{"compound": "trigonal CaMgCu₂Si₂", "space_group": "P3̄m1, #164", "method": "r2SCAN", "bare Drude plasma energy [eV]": 4.88, "unscreened plasma energy (minimum over polarisation directions) [eV]": 4.42, "ħω of the lowest plasmon [eV]": 1.87, "width Δ(ħω) of the transparency band above the plasmon [eV]": 0.00, "solar absorptance of an opaque sample [%]": 47, "luminous transmittance of a 10 nm thick film [%]": 40}
{"compound": "Mo4Rh2Ir3", "space_group": "C2/m", "method": "r2SCAN", "bare Drude plasma energy [eV]": 5.01, "unscreened plasma energy (minimum over polarisation directions) [eV]": 4.32, "−ε1/ε2 at 633 nm": 0.13, "solar absorptance of an opaque sample [%]": 30, "luminous transmittance of a 10 nm thick film [%]": 10, "spectral width of the indefinite-permittivity range [eV]": 0.00}